1. Ti2Cr2C3 in R-3m: PET-OMat-S (machine-learned potential) lowest optical phonon at the zone centre (negative if imaginary) 47.28 cm⁻¹
2. CoGeW in Pnma, #62: MS2 (remark: doubtful: it includes the strain energy of another functional's geometry) energy of formation -0.04 eV per atom
3. cubic F<sub>6</sub>GeK<sub>2</sub>: TPSSh theoretical smallest direct gap 8.006 eV
4. NpSn<sub>3</sub> in P4/mmm, #123, +0.5% (100) biaxial strain: HISS density of states within about 0.4 eV of the Fermi level 0.390 states/eV per atom, largest spin moment on one atom 3.872 μB [measured: unstrained NpSn3 (AuCu3 type, Pm-3m): ordered moment = 0.29 μB (for Np, from Mössbauer effect, not neutrons)]
5. C<sub>7</sub>H<sub>6</sub>ClNO<sub>2</sub> in P-1, #2: HSE06+D3 theoretical band gap 4.71 eV
6. ordered In<sub>0.125</sub>Ga<sub>0.625</sub>Al<sub>0.25</sub>P<sub>0.25</sub>As<sub>0.75</sub> in Fmm2, #42, -4.5% (001) biaxial strain: PET-OMat-S (machine-learned potential) energy relative to the unstrained cell 33.01 meV/atom, mean in-plane stress, positive in tension -5.312 GPa
7. Al<sub>3</sub>In<sub>2</sub>N<sub>3</sub>P<sub>2</sub> in R3m, #160, -1.5% uniaxial strain parallel to [0001]: PBEsol density of states within about 0.2 eV of the Fermi level 0.076 states/eV per atom, energy relative to the unstrained cell 2.446 meV/atom, uniaxial stress, positive in tension -3.328 GPa
8. FePd8 in I4/mmm, spins alternating (001) planes: r2SCAN net moment 0.00 μB per atom
9. Ta<sub>3</sub>Ti<sub>2</sub>W<sub>3</sub> in Immm, #71: HSE06 theoretical band gap 0.00 eV
10. AsBaPb in P2<sub>1</sub>/m, #11, same cell size and shape as BaSbAs: PBEsol theoretical band gap 0.00 eV
11. S<sub>2</sub>Se<sub>4</sub>TiZr<sub>2</sub> in P3m1, #156: LDA (remark: doubtful: it includes the strain energy of another functional's geometry) energy of formation -1.46 eV per atom
12. Gd6Cu2ZnAg3 in I4mm: PBEsol (remark: without LO-TO splitting) top optical phonon 128 cm⁻¹
13. Au<sub>4</sub>In<sub>3</sub>Sb<sub>3</sub> in P3m1, #156, -1% (0001) biaxial strain: r2SCAN density of states within about 0.2 eV of the Fermi level 0.345 states/eV per atom, energy relative to the unstrained cell 1.481 meV/atom, mean in-plane stress, positive in tension -0.931 GPa
14. ScB6As7 in R3: PBEsol mean electron mass 0.73 electron masses
15. UPd5Al2 in I4/mmm: PBEsol net moment 0.27 μB per atom
16. SbSc<sub>2</sub>Te in Pmmn, #59, same cell size and shape as Sc<sub>2</sub>SbSe: HSEsol density of states within about 0.2 eV of the Fermi level 0.347 states/eV per atom
17. GeRe in P2<sub>1</sub>3, #198: PET-OMat-S (machine-learned potential) volume 15.1 Å³ per atom
18. Na<sub>2</sub>O<sub>4</sub>U in Pbam, #55, +3% [010]/[100] shear strain: r2SCAN mean distance to the nearest neighbour 2.118 Å, shortest distance from U to its first shell of neighbours 1.912 Å, longest distance from U to its first shell of neighbours 1.925 Å
19. CdHg<sub>2</sub>S<sub>2</sub>Se in R3m, #160, -0.75% (0001) biaxial strain: HSE12s theoretical smallest direct gap 0.731 eV
20. Zr7C3N4 in R-3m, -1.5% uniaxial strain along [11-20]: PET-MAD-S 1.6 (machine-learned potential) energy relative to the unstrained cell 3.240 meV/atom, uniaxial stress, positive in tension -5.397 GPa
21. Al<sub>6</sub>As<sub>2</sub>NP<sub>3</sub> in Pm, #6: r2SCAN density 3.026 g/cm³, mean distance to the nearest neighbour 2.226 Å, lattice constant a 6.550 Å, lattice constant b 3.792 Å, lattice constant c 9.250 Å, β of the conventional cell 90.53 °
22. In2TeSe in P3m1, P3m1 order with 17% unlike pairs: TM (remark: doubtful: it includes the strain energy of another functional's geometry) energy relative to the P-6m2 order with 33% unlike pairs 0.123 meV/atom
23. TiSSe, sheet, +4% uniaxial strain in its plane, at right angles to a shortest lattice vector: GFN1-xTB (tight binding) lowest optical phonon at the zone centre (negative if imaginary) 143.8 cm⁻¹
24. Al<sub>5</sub>IrNb<sub>2</sub> in C2/m, #12: HSE06 energy of formation -0.37 eV per atom